optB88-vdW run on intermetallic W2Mo2Ir3Pt (Cmm2) finished: computed bandgap energy = 0.00 eV
HSE06+D3(BJ) run on TaNbO2Br4I2 (Cm) finished: computed direct gap Eg,dir = 1.829 eV